Calculated properties

r²SCAN predicts that Sr5Rh (space group Pnma) has a total magnetic moment per atom of 0.0 μB/atom. r²SCAN gives CuIrF6 (space group C2/c) a total magnetic moment per atom of 0.2 μB/atom.